Calculated properties

elementary step CH2* + O* → CH* + OH* on Mo(111) by optB88-vdW//rev-vdW-DF2 (remark: the same calculation in rev-vdW-DF2 missed its lab check) => activation barrier from the separately adsorbed reactants 0.79 eV
alpha-Si3N4, Li interstitial (Li_i) by r2SCAN (remark: this charge state isn't settled) => distance from the Li atom to its nearest neighbour, N (charge -1) 2.22 Å
amorphous InGaZnO4 of low density (4.75 g/cm³), Ga atom (with a share of the trapped electrons; neighbours O at 1.84, 1.93 and 1.95 Å; nearest metal Zn at 2.40 Å; 3.74 Å from the defect) at an O vacancy holding one H (charge -1; as H on metal; the missing O was bonded to 1 Ga and 3 Zn; nearest metals Ga at 1.7 Å, Zn at 1.8 Å, Zn at 2.1 Å, Ga at 3.7 Å and In at 3.7 Å) by LAK ΔSCF on r2SCAN geometries (remark: not checked against measurements; a learned potential made the glass; it may ionize in a larger cell; metals trap two of the electrons, and in HSE06 such forms are almost never as stable as charge +1; without the cell's charged background, about 0.2 eV higher per unit of positive charge) => core-level Ga 2p binding-energy shift (relative to its element's mean in the defect-free film) -0.97 eV
adsorbate-free Si(100) with buckled Si-Si dimers in a p(2×2) arrangement, C atom (bonded to 3 H and C; one of 2 alike) of intact adsorbed iPrOH, coverage 0.85 per nm² by r2SCAN+rVV10 => bond length C-H 1.09 Å, bond length C-C 1.50 Å, height above the adsorbate-free surface's top heavy atom 2.5 Å
Ti–O bond cleavage in Ti(OH)2F-OTi(OH)3 (a cluster model of TiO2) by HCl in aqueous solution, 3 further explicit waters, etchant at 1 mol/L, its parts already together, a path on which the metal first binds the new group by LC-ωPBE-D3(BJ)/SMD//B3LYP-D4 (remark: this method missed its lab check; the change with temperature is unreliable; the metal has fewer neighbors than in many solids, so may react far more easily than its film; the metal may hold too few waters; ωB97M-V's barriers on metals are below measured ones; forms with a further bridge, which can be much lower, were left out) => log10 of the Eyring rate per bond in s⁻¹ (80 °C, 1 mol/L of preassociated etchant) 8.5
adsorbate-free Ru (0001) facet, Ru atom (bonded to 7 C, and to 3 Ru of the surface) of intact adsorbed tricarbonyl(2,3-dimethylbutadiene)ruthenium, coverage 0.99 per nm² by RPBE ΔSCF on r2SCAN+rVV10 geometries (remark: its lab check passed, but had no case like this; at best metastable, as a reacted form is lower; less sure for a transition metal in a compound) => core-level Ru 3d5/2 binding energy (from the Fermi level, calibrated to one measured line) 280.59 eV, core-level Ru 3d5/2 binding-energy shift (relative to the substrate's own line) 0.59 eV
the gas-phase dissociative electron attachment e⁻ + MoOBr4 → MoOBr3⁻ + Br by CCSD(T)//ωB97X-D3(BJ) (remark: not checked against measurements; some of this molecule's thresholds have a large triples correction) => thermochemical threshold energy at 0 K -1.87 eV
gaseous In(CF3)3, name: tris(trifluoromethyl)indium by ωB97X-D3(BJ) => Hirshfeld charge on the In atom 0.60 e, Hirshfeld charge on each trifluoromethyl ligand -0.20 e
In-Ga-Zn oxide (amorphous, 1:1:2 metal atomic ratio), O atom (of a hydroxyl; neighbours Zn at 1.97 Å (which has 4 O), In at 2.13 Å (6 O); H at 0.986 Å; 0.99 Å from the defect) at interstitial H (charge +1; as a hydroxyl; nearest metals Zn at 2.6 Å, In at 2.6 Å, In at 2.8 Å, Zn at 2.8 Å and Ga at 3.0 Å), 1 eV broadening, energy scale calibrated to ZnO's measured peak by r2SCAN with half a core hole (remark: such values missed their lab check; a learned potential made the glass) => onset of the O K-edge absorption (where the cross-section reaches 0.25 Mb) 532.90 eV, centroid of the O K-edge absorption (over 528 to 548 eV) 540.06 eV, peak energy of the O K-edge absorption (1st of 3 peaks) 536.9 eV, peak energy of the O K-edge absorption (2nd of 3 peaks) 540.4 eV, peak energy of the O K-edge absorption (3rd of 3 peaks) 546.3 eV
monoclinic HfO2, pair made of In replacing Hf and an O vacancy defect (InHf–VO), charge 0, spin 1/2, on the O site with 3 Hf at a mean 2.08 Å, about C1 symmetry, nucleus: O with 2 Hf at 2.01 to 2.09 Å and 1 In at 2.12 Å, 2.12 Å from the atom with the most spin by DD-PBE0 on HSE06 geometries (remark: this charge is never the stable one) => isotropic ¹⁷O hyperfine coupling a -41.6 MHz, axial ¹⁷O hyperfine coupling b (A∥ = a + 2b) -6.83 MHz, quadrupole coupling eQVzz/h of ¹⁷O -2.64 MHz, net spin on the atom (in its Voronoi cell) 0.052 electrons
gas-phase dissociation GaMe2(NCO)⁻ → GaMe(NCO)⁻ + CH3 by ωB97M-V//ωB97X-D3(BJ) (remark: not checked against measurements) => dissociation energy at 0 K 1.76 eV
an extra Mg atom in amorphous sp²-bonded BN, mean over cells' lowest sites by r2SCAN+rVV10 on r2SCAN geometries (remark: not checked against measurements; the glass is a bond-switching model; a charge between them is left out, as it didn't stay on the guest) => transition level above valence band (+2/0) 0.49 eV
In-Ga-Zn oxide (amorphous, 2:3:1 metal atomic ratio), O atom (bonded to 1 In and 2 Ga; 3.91 Å from the defect) at an O vacancy (charge +2; the missing O was bonded to 1 In and 2 Ga; nearest metals Ga at 2.2 Å, In at 2.3 Å, Ga at 2.4 Å, Ga at 3.4 Å and Zn at 3.5 Å) by HSE06 on r2SCAN geometries (remark: such values missed their lab check; a learned potential made the glass) => quadrupole coupling C_Q of ¹⁷O 3.56 MHz
amorphous Ga-Zn-O with Ga:Zn = 2:1, O atom (bonded to 2 Ga and 2 Zn; 3.77 Å from the defect) at interstitial H (charge +1; as a hydroxyl; nearest metals Ga at 2.4 Å, Zn at 2.5 Å, Zn at 2.5 Å, Ga at 2.7 Å and Ga at 2.8 Å) by LAK on r2SCAN geometries (remark: such values missed their lab check; a learned potential made the glass; the sign means little, as η is near 1) => quadrupole coupling C_Q of ¹⁷O -2.25 MHz
α-Al2O3 (R-3c), Ge on Al's site next to a vacancy of Al, charge -1, spin 1/2, about C1 symmetry, nucleus: Al with 6 O at 1.83 to 1.96 Å, 1.87 Å from the atom with the most spin by HSE06 (remark: the isotropic part lacks core polarization) => principal ²⁷Al hyperfine value (smallest in size) -21.9 MHz, principal ²⁷Al hyperfine value (middle in size) -25.2 MHz, principal ²⁷Al hyperfine value (largest in size) -26.1 MHz
fluorinated β-Ga2O3(010), with 11.6 F per nm², reaction Ga* + 3 F* + 2 Sn(acac)2(g) → Ga vacancy + GaF(acac)2(g) + 2 SnF(acac)(g) at a top Ga atom (originally bonded to 3 F and 2 O), 1.37 nm² cell by HSE06-D3(BJ)//r2SCAN+rVV10 (remark: r2SCAN+rVV10 missed its lab check on which materials etch; the surface is metastable, as it has a lower form) => overall reaction energy per atom removed 2.83 eV
t-ZrO2 (100) slab in vacuum (P42/nmc, 8 cation layers), indexed on a 3.6 × 3.6 × 5.2 Å cell, in-plane lattice relaxed, with areas as cut, bare by r2SCAN+rVV10 (remark: not checked against measurements; the film left that phase as it relaxed, and what it became depends on the search) => effective coordination number in cation layer 1 (counted from the surface, mean of both faces) 5.9, effective coordination number in cation layer 2 (counted from the surface, mean of both faces) 6.7, effective coordination number in cation layer 3 (counted from the surface, mean of both faces) 6.6, effective coordination number in cation layer 4 (counted from the surface, mean of both faces) 6.6
V_O in a-In-Ga-Zn-O (In:Ga:Zn = 5:1:6), 162-atom sample no. 6 by HSE06 (remark: a learned potential made the glass; not checked against measurements; the RPA puts such levels lower in energy) => transition level below conduction band (+2/0, between each charge's most stable site) -0.23 eV
Ag at the Σ17(410)[001] STGB in fcc Cu, substituting on the most open Cu site, one solute atom per 0.79 nm² by r2SCAN (remark: this method missed its lab check) => segregation energy from a substitutional site in bulk Cu (negative if bound) -0.87 eV
wurtzite AlN doped with 8.33% In on the cation sites, with the dopants aligned in continuous columns along the c axis, stress-free, Al44In4N48 cell, lowest unconstrained path found for polarization reversal in 48 formula units by LDA (remark: not checked against measurements) => switching barrier 94.4 meV per formula unit
amorphous In-Ga-Zn oxide (In:Ga:Zn = 2:1:3), O atom (bonded to 3 In and 1 Zn; 3.61 Å from the defect) at interstitial H (charge +1; as a hydroxyl; nearest metals Zn at 2.5 Å, In at 2.7 Å, In at 2.7 Å, In at 2.7 Å and Zn at 2.9 Å) by LAK on r2SCAN geometries (remark: such values missed their lab check; a learned potential made the glass; includes a lasting rearrangement of the glass) => quadrupole coupling C_Q of ¹⁷O -3.05 MHz
4H-SiC (P6_3mc, No. 186), pair made of As replacing Si and a C vacancy defect (AsSi–VC), on the hexagonal site of C and the hexagonal site of Si, net spin 0 μB at charge +1 and 1 μB at charge 0 by HISS (remark: this method missed its lab check) => transition level above valence band (+1/0) 2.35 eV, transition level below conduction band (+1/0) 1.33 eV
amorphous TiO2 with 4.1 OH per 100 Å² of surface, reaction O-H* + HfCl4 → O-HfCl3* + HCl at a full inhibitor layer of bis(dimethylamino)dimethylsilane (bound by SiMe2(NMe2)2 + H* → SiC4H12N* + C2H7N; 2.0 per nm²), less one molecule per cell,, 1.46 nm² cell, gas at 10 Pa by transition-state theory on HSE06-D3(BJ)//r2SCAN+rVV10 (remark: not checked against measurements; from a constrained structure, not a true saddle; one patch of a glass that a learned potential made; with estimated vibrations) => Arrhenius activation energy of the reaction from the adsorbed state (250 °C) 0.49 eV, log10 of the rate constant of the reaction from the adsorbed state in s⁻¹ (250 °C) 8.4, log10 of the reaction probability per collision (250 °C) 0.0
reaction AlH3(N(CH3)3)* → AlH2(N(CH3)3)* + H* on Al/Ni-terminated NiAl(110) precovered with 22.4 Ni per nm², 0.94 nm² cell by RPBE//rev-vdW-DF2 (remark: the top lies below the separated reactants or products) => energy of the transition state relative to the gas-phase reactant -1.99 eV, energy of the transition state less that on the clean surface, both relative to the gas -1.04 eV
gaseous BiF4, name: bismuth tetrafluoride by r2SCAN-D4//ωB97X-D3(BJ) (remark: not checked against measurements) => vertical ionization energy 11.57 eV, adiabatic ionization energy 11.37 eV, vertical electron affinity 4.26 eV, adiabatic electron affinity 5.05 eV, anion vertical detachment energy 5.39 eV
gaseous Pt(CO)2(CNMe)⁻, doublet, anion of: dicarbonyl(methyl isocyanide)platinum by ωB97X-D3(BJ) => Hirshfeld charge on the Pt atom -0.02 e, Hirshfeld charge on each carbonyl ligand -0.30 e, Hirshfeld charge on the methyl isocyanide ligand -0.37 e, Hirshfeld spin population on the Pt atom 0.15, Hirshfeld spin population on each carbonyl ligand 0.18, Hirshfeld spin population on the methyl isocyanide ligand 0.49
interstitial molecular O2 in amorphous indium gallium oxide (In:Ga = 2:1) by r2SCAN (remark: a learned potential made the glass; not checked against measurements, and a related check on crystals missed) => standard deviation over sites beside voids of the transition level (0/-2) 0.33 eV, standard deviation over sites beside voids of the transition level (0/-1) 0.41 eV, standard deviation over sites beside voids of the transition level (-1/-2) 0.41 eV
cubic LiPdIn2 (Fm-3m, No. 225) by RPBE + Boltzmann transport with electron-phonon scattering (remark: the same calculation in r2SCAN missed its lab check on Hall coefficients for a constant mean free path) => ordinary weak-field Hall coefficient at 295 K (negative if electron-like) 0.546 ×10⁻¹⁰ m³/C, phonon-limited Hall mobility at 295 K 5.2 cm²/(V s)
hexagonal V2AlC (P6_3/mmc, No. 194), bound H–vacancy pair, with the vacancy on the Al site, by r2SCAN (remark: not checked against measurements) => log10 of the vacancies per host atom needed to trap half of the H (100 °C) -14.9, log10 of the vacancies per host atom needed to trap half of the H (400 °C) -8.4, log10 of the vacancies per host atom needed to trap half of the H (800 °C) -5.4
the reaction SiCl3N(C(CH3)(NCH(CH3)2))(CH(CH3)2)* → iPr-amd* + SiCl3* on Si-terminated NiSi2(111), iPr-amd: N,N'-diisopropylacetamidinate by r2SCAN+rVV10//rev-vdW-DF2 (remark: not checked against measurements; a lower, chelated state may have been missed) => reaction energy (each species adsorbed separately) -1.46 eV
the aqueous cleavage of the Si-Si bond of Si(OH)2F-SiH3 (a cluster model of silicon) by HF2⁻, 3 further explicit waters, etchant at 1 mol/L, associative path by PBE0-D3(BJ)/SMD//B3LYP-D4 (remark: this method missed its lab check; in ωB97M-V/SMD it lies below a neighboring minimum, so is no barrier from that side) => Gibbs energy of the third transition state relative to the separated reactants (H transfer, 25 °C) 33.9 kJ/mol
free-standing (11-20) film of 4 cation layers cut from hexagonal (P-3m1) La2O3, indexed on a 3.9 × 3.9 × 6.1 Å cell, bare by r2SCAN+rVV10 (remark: not checked against measurements) => surface stress along the cell's 6.08 Å edge (positive if tensile) -0.39 N/m, surface stress perpendicular to the cell's 6.08 Å edge (positive if tensile) 1.33 N/m, magnitude of the shear surface stress along the cell's 6.08 Å edge 0.98 N/m